We ran DFT-r2SCAN on Sn3Ag3Sc2 (Pmmm, no. 47) and found that its 3d-projected local density of states at the Fermi level per eV per scandium atom is 0.66, its 4d-projected local density of states at the Fermi level per eV per silver atom is 0.047, its 5s-projected local density of states at the Fermi level per eV per tin atom is 0.016 and its 5p-projected local density of states at the Fermi level per eV per tin atom is 0.22.
When Au2Ag6Sb (Immm, no. 71) is calculated with DFT-r2SCAN, the mean imaginary part of the interband dielectric function from 800 to 2500 nm is 51.
We ran DFT-HSE06 on C4H8CuN4O8 (C2/c) and found that its calculated band-gap energy is 4.09 eV.
When BiSn2Y (P4/mmm, no. 123) is calculated with r2SCAN+rVV10, the ρλ along the worst axis is 15.8 ×10⁻¹⁶ Ω m².
We ran DFT-r2SCAN on Y4GeN3 (P6_3/mmc, no. 194) (remark: metallic, and in good metals electrons carry most of the heat) and found that its Pugh's ratio B/G is 1.46, its vl is 6.64 km/s, its transverse wave speed cT is 3.97 km/s, its mean sound speed is 4.39 km/s, its θ_Debye is 510 K and its minimum lattice contribution to the thermal conductivity is 1.2 W/(m·K).
We ran r2SCAN+U on NpSrK2O4 (P2/m, no. 10) and found that its opposite-spin valence band edge below the VBM is 1.67 eV and its onset of opposite-spin states above the bottom of the conduction band is 0.41 eV.
When Ru6ZnSi5 (Immm) is calculated with DFT-r2SCAN, the avg. Bader charge (Ru) is -0.75 e, the avg. Bader charge (Zn) is 0.53 e and the avg. Bader charge (Si) is 0.80 e.
When LaSb3 (C2/m) is calculated with r2SCAN+rVV10, the g(EF) is 0.36 per eV per atom.
When Zn4RuLa (Cmmm, no. 65) is calculated with DFT-r2SCAN, the interband part of Im ε(ω) at a photon energy of 3 eV is 15 and the interband part of Im ε(ω) at a photon energy of 5 eV is 7.7.
When InFe8Zr3 (R3m, no. 160) is calculated with DFT-r2SCAN, the logarithmic volume derivative of the magnetic moment is 1.06 and the bulk modulus of elasticity is 134 GPa.
When PdZnLa2O6 (P2_1/c, no. 14) is calculated with DFT-r2SCAN, the elastic constant C44 is 73.3 GPa, the elastic constant C55 is 63.7 GPa, the elastic constant C66 is 63.5 GPa, the elastic constant C15 is -6.9 GPa, the elastic constant C25 is -3.2 GPa and the elastic constant C35 is 6.2 GPa.
We ran r2SCAN+rVV10 on MgSr2AsP (Cmc2_1, no. 36) and found that its effective electron mass in the a direction is 0.19 mₑ, its electron effective mass me* along the c direction is 0.75 mₑ and its effective mass of electrons along the crystallographic b axis is 0.89 mₑ.
When Au2AgO4 (I4_1/a, no. 88) is calculated with DFT-r2SCAN, the elastic constant C16 is 10.7 GPa.
When NbCoIr2 (Amm2) is calculated with r2SCAN+SOC, the MAE/V is 1.88 MJ/m³ and the magnetic anisotropy ΔE is 0.66 meV per magnetic atom.
We ran DFT-r2SCAN on Ga2In4Sr (Cmmm, no. 65) and found that its magnitude of e²qQ/h at the Ga site is 5.35 MHz and its highest Ga NQR frequency is 2.92 MHz.
We ran DFT-r2SCAN on RuTa2Hf2 (I4/mmm, no. 139) and found that its unscreened Drude ħω_p is 5.16 eV, its smallest principal value of unscreened ħω_p is 2.79 eV, its lowest plasmon energy is 20.21 eV, its solar absorptance αs (opaque) is 40 %, its fraction of daylight transmitted by a 10-nm-thick film is 21 % and its bandwidth of hyperbolic dispersion is 0.00 eV.
When Sn2ScLa3 (Immm, no. 71) is calculated with DFT-r2SCAN, the elastic shear modulus is 27.0 GPa, the modulus of elasticity in tension is 68.9 GPa, the ν is 0.27, the mass density is 6.00 g/cm3, the bulk modulus of elasticity is 49.9 GPa and the elastic anisotropy index Aᵁ is 0.44.
When Ga6Ag2Mg (P2_1/c, no. 14) is calculated with DFT-r2SCAN, the dNN(Ag–Ga) is 2.65 angstrom, the shortest Ga–Ga distance is 2.66 angstrom and the dNN(Mg–Ga) is 2.92 angstrom.
When PdRhNb14 (Cmmm, no. 65) is calculated with DFT-r2SCAN, the electron occupation of the 4d subshell per niobium atom is 4.2, the niobium 4d band centre (filled states only, Fermi level at zero) is -1.85 eV, the electron occupation of the 4d subshell per rhodium atom is 8.2, the rhodium 4d band centre (filled states only, Fermi level at zero) is -3.25 eV, the electron occupation of the 4d subshell per palladium atom is 9.1 and the palladium 4d band centre (filled states only, Fermi level at zero) is -4.09 eV.
When Ni3Sc2B6 (Cmmm, no. 65) is calculated with DFT-r2SCAN, the ρλ along the worst axis is 20.9 ×10⁻¹⁶ Ω m².
We ran DFT-r2SCAN on AlGaCuMn (Pmmm, no. 47) and found that its magnitude of e²qQ/h at the Cu site is 13.5 MHz, its highest Cu NQR frequency is 6.87 MHz, its main component Vzz of the EFG tensor at Ga is 4.18 ×10²¹ V/m², its EFG asymmetry parameter η at the Ga site is 0.12, its magnitude of e²qQ/h at the Ga site is 17.3 MHz and its highest Ga NQR frequency is 8.66 MHz.
When SnUK2O6 (Fm-3m, no. 225) is calculated with DFT-r2SCAN, the mean atoms-in-molecules (AIM) basin volume for K is 17.0 Å^3, the mean atoms-in-molecules (AIM) basin volume for U is 13.9 Å^3, the mean atoms-in-molecules (AIM) basin volume for Sn is 10.0 Å^3 and the mean atoms-in-molecules (AIM) basin volume for O is 14.2 Å^3.
We ran r2SCAN+rVV10 on RuI2Cl (Amm2) and found that its optical reflectivity R at 450 nm is 32 %, its optical reflectivity R at 550 nm is 30 %, its optical reflectivity R at 633 nm is 29 % and its optical reflectivity R at 650 nm is 30 %.
We ran DFT-r2SCAN on HfTaN3 (Pnma) and found that its elastic shear modulus is 129 GPa, its modulus of elasticity in tension is 335 GPa, its ν is 0.30, its mass density is 12.6 g/cm3, its bulk modulus of elasticity is 273 GPa and its elastic anisotropy index Aᵁ is 0.43.